DFT results

compound, space group, system, method, calculated VBM–CBM gap [eV], expt.
cubic CsPbCl₃, -, +1.6% isotropic strain within the (111) plane, GW (G0W0 from PBE), 3.15, -
H, I4/mmm, +1.2% uniaxial strain along [001], HSE, 10.39, "unstrained H2 (solid, P63/mmc): optical gap 11.1 eV (solid hydrogen, absorption edge, approximate)"
tetragonal BaCu₃Ga₄, P4/mmm, +1% isotropic strain within the (001) plane, GGA-PBE, 0.00, -
rhombohedral PtAgCu₂, R3̄m, "[0001] axis strained by +1.6%, remaining dimensions unchanged", vdW-DF-C09, 0.00, -